DFT results

r2SCAN+rVV10 predicts that Cu2Zn2Ge3I12 (space group P-1) has a shear modulus μ of 9 GPa and an elastic modulus of 23 GPa. r2SCAN+rVV10 gives Th2O2TeS (space group P4/nmm) a volume per atom of 20.5 Å³/atom. r2SCAN meta-GGA gives HfSi8N12 (space group P2_1/m) a volume per atom of 11.0 Å³/atom. HSE06 hybrid DFT predicts that Tm2Hf2O7 (space group Ama2) has a static relative permittivity of 22.1. When Sn3O4 (phase not stated) is measured, the optical gap is 2.73 eV (microwave-hydrothermal flower-like microspheres). HSE06 hybrid DFT gives Sn3O4 (space group P42/mbc) a calculated energy gap of 2.40 eV. r2SCAN meta-GGA predicts that In8Ga3AlAs12(100) surface (space group I-4) has a specific surface energy of 0.87 J m⁻². r2SCAN meta-GGA predicts that ZrVCu4 (space group F-43m) has a volume per atom of 14.0 Å³/atom. r2SCAN+U predicts that MnTiO4 (space group P4/m) has a calculated min. direct gap of 2.17 eV.